Calculated properties

PBEsol predicts that a Ga dopant on a Ge site (Ga_Ge) in GeSi2C2Sn in P3m1 (1 out of 4) has a substitution energy of -0.10 eV.